{"compound": "monoclinic Fe1 Ge1 O5 Sr2", "space_group": "Cc", "method": "r²SCAN+U", "formation energy per atom [eV per atom]": -2.41}
{"compound": "orthorhombic Cl3 Ge1 H1", "space_group": "Pnma", "method": "r²SCAN+rVV10", "formation energy per atom [eV per atom]": -0.87}
{"compound": "Sn2SeS", "space_group": "P21/m", "method": "HSE06", "calculated VBM–CBM gap [eV]": 0.94}
{"compound": "cubic Ba4 Co6 O13", "space_group": "I-43m", "method": "r²SCAN+U", "magnetic moment [μ_B/atom]": 0.00}
{"compound": "ScMoTcRu", "space_group": "F-43m", "method": "r²SCAN", "bulk modulus B [GPa]": 226}
{"compound": "tetragonal Cu1 Fe2 Li1 Te4", "space_group": "I-42m", "method": "r²SCAN", "crystal density [g/cm³]": 5.22, "E_hull (compound itself excluded from the hull) [meV atom⁻¹]": 81, "cohesive energy per atom [eV per atom]": 3.24}
{"compound": "trigonal Ga1 Se1 Si2", "space_group": "P-3m1", "method": "PBE", "cell volume per atom [A^3/atom]": 24.6}
{"compound": "hexagonal Mo1 N2 Zn1", "space_group": "P6_3mc", "method": "HSE06", "calculated direct band gap [eV]": 2.12}